DFT results

Task: estimate the DFT-r2SCAN result for the recoil ejection of N from the surface of initially clean Cu(111) surface with N at a coverage of 6.1 × 10¹⁴ cm⁻² (N atom 0.16 Å below the topmost atom, with 4 N-Cu bonds to the surface, recoil along the outward surface normal, 0.66 nm² cell, 0 K).
Answer: mean N–Cu anchoring bond length, pre-kick 1.86 angstrom, QTAIM charge of the kicked N atom prior to the kick -1.08 e and mean Bader charge on the bonded Cu neighbors before the kick 0.44 e